DFT results

compound  symmetry  method  result
BiPdScSe3  P21/m  r²SCAN+rVV10  quadrupole coupling size (Sc) 7.99 MHz; highest NQR line (Sc) 1.70 MHz
NaInZrBr6  P-31c  r²SCAN+rVV10  quadrupole coupling size (In) 7.59 MHz; highest NQR line (In) 1.26 MHz; field gradient Vzz (Zr) -0.34 ×10²¹ V/m²; field gradient's asymmetry (Zr) 0.00; quadrupole coupling size (Zr) 1.43 MHz; highest NQR line (Zr) 0.430 MHz
La2MgPtO6  R-3  DFT (r2SCAN)  quadrupole coupling size (Mg) 1.82 MHz; highest NQR line (Mg) 0.547 MHz; field gradient Vzz (O) 10.4 ×10²¹ V/m²; field gradient's asymmetry (O) 0.19; quadrupole coupling size (O) 6.45 MHz; highest NQR line (O) 1.92 MHz
La2Ru2Sn2N  C2/m  DFT (r2SCAN)  quadrupole coupling size (N) 1.38 MHz; highest NQR line (N) 1.10 MHz
Cs2RbRh3F12  R-3m  DFT (r2SCAN)  quadrupole coupling size (Rb) 13.0 MHz; highest NQR line (Rb) 6.49 MHz; field gradient Vzz (Rh) -13.0 ×10²¹ V/m²; field gradient's asymmetry (Rh) 0.01
CeMgI6  P-31m  r²SCAN+rVV10  quadrupole coupling size (I) 288 MHz; highest NQR line (I) 79.6 MHz
Sr2ZnAl7  P-4m2  DFT (r2SCAN)  quadrupole coupling size (Zn) 10.5 MHz; highest NQR line (Zn) 3.16 MHz
La2Ag4ZnGa3  P-4m2  DFT (r2SCAN)  quadrupole coupling size (Zn) 0.408 MHz; highest NQR line (Zn) 0.122 MHz
Ra3SrCa2Mo2O12  P-4m2  DFT (r2SCAN)  quadrupole coupling size (Ca) 0.283 MHz; highest NQR line (Ca) 0.057 MHz; field gradient Vzz (Mo) 0.70 ×10²¹ V/m²; field gradient's asymmetry (Mo) 0.46; quadrupole coupling size (Mo) 0.371 MHz; highest NQR line (Mo) 0.107 MHz
SrCu4Al8  I4/mmm  DFT (r2SCAN)  quadrupole coupling size (Cu) 11.1 MHz; highest NQR line (Cu) 5.96 MHz
Ca2FeRuB2  P-4m2  r²SCAN+rVV10  quadrupole coupling size (B) 1.15 MHz; highest NQR line (B) 0.582 MHz
V2Pd8In  C2/m  DFT (r2SCAN)  quadrupole coupling size (In) 96.5 MHz; highest NQR line (In) 16.1 MHz